{"compound": "amorphous InGaZnO4 (a-InGaZnO4)", "system": "O atom (bonded to 2 In and 2 Ga; 3.97 Å from the defect) at an O vacancy holding one H (charge -1; as H on metal; the missing O was bonded to 3 In and 1 Zn; nearest metals Zn at 1.6 Å, In at 1.9 Å, In at 2.4 Å, In at 2.4 Å and Ga at 3.5 Å)", "method": "LAK on r2SCAN geometries", "remark": "such values missed their lab check; a learned potential made the glass; metals trap two of the electrons, and in HSE06 such forms are almost never as stable as charge +1", "oxygen-17 quadrupolar coupling C_Q [MHz]": -1.45}